Ga6P5As (P31m), N substituting for P (site 1 of 2), 1 in 15 / hybrid DFT (HSE06) / substitution energy 1.4 eV
Sn<sub>5</sub>Ge<sub>7</sub> (P3), indium at the tin position (next to 1 Ge and 3 Sn), 1 out of 15 / optB88-vdW (remark: doubtful: it includes the strain energy of another functional's geometry) / substitution energy 0.2 eV